Computed values

PBE+D3(BJ) predicts that an atomically thin sheet of Al2SeS (bilayer, 180° twist, Se on top of S) has an interlayer binding energy of the bilayer of 0.190 J m⁻².
DFT-LDA gives a sheet of Ga2SeS (two layers, parallel, S over Ga) an interlayer binding energy of the bilayer of 0.144 J m⁻².